Calculated properties

| formula | space group | system | theory | remark | result |
|---|---|---|---|---|---|
| NiYSiN | - | (100) film, roughly 7 angstroms thick, using the ordered phase's crystallographic axes, outermost nickel atoms replaced by cobalt | DFT-PBEsol | - | density of states within about 0.2 eV of the Fermi level 0.432 states/eV per atom |
| RuCo3Cu | R3m | - | DFT-r2SCAN | - | density of states within about 0.2 eV of the Fermi level 0.813 states/eV per atom; spin polarisation near the Fermi level -28.48 %; largest spin moment on one atom 1.920 μB |
| Mo<sub>6</sub>V(10-11) surface | R-3m | slab thickness = 11.2 Å | MS-PBEl | - | density of states within about 0.2 eV of the Fermi level 0.637 states/eV per atom |
| CuPdYLa(1 1 0) surface | F-43m | slab thickness = 7.5 Å | DFT-r2SCAN | doubtful | density of states within about 0.2 eV of the Fermi level 0.770 states/eV per atom |
| Zr2VN2 | C2/m | (100) surface, 9.0 Å film | MS-PBEl | - | density of states within about 0.2 eV of the Fermi level 0.376 states/eV per atom; spin polarisation near the Fermi level 11.61 % |
| PtRh<sub>8</sub> | - | (110) film, film thickness ~11 Å, {100}-oriented with respect to the parent cubic axes | DFT-HSE06 | - | density of states within about 0.2 eV of the Fermi level 0.925 states/eV per atom |
| Zn<sub>2</sub>Mg<sub>2</sub>Ca<sub>3</sub> | - | (100) film, roughly 11 angstroms thick, using the ordered phase's crystallographic axes, outermost magnesium atoms replaced by aluminum | DFT-r2SCAN | - | density of states within about 0.2 eV of the Fermi level 0.692 states/eV per atom |
| GaAu<sub>2</sub>BaGe(1 0 0) surface | P4/nmm | slab thickness = 4.6 Å | DFT-r2SCAN | doubtful | density of states within about 0.2 eV of the Fermi level 0.432 states/eV per atom |